Calculated properties

| formula | symmetry | case | theory | unrelaxed E_form [eV] | change in net magnetisation [Bohr magnetons] |
|---|---|---|---|---|---|
| YAlGeO5 | Pbam | V_Al[0] defect, Al-rich | r²SCAN | 14.00 | 1 |